First-principles data

TaTi$_2$C$_3$ in Pnma, isolated La solute atom
functional: DFT (r2SCAN)
heat of solution of La: 4.33 eV
heat of solution of La at saturation: 4.91 eV
change of volume by one atom of La: 16.9 Å³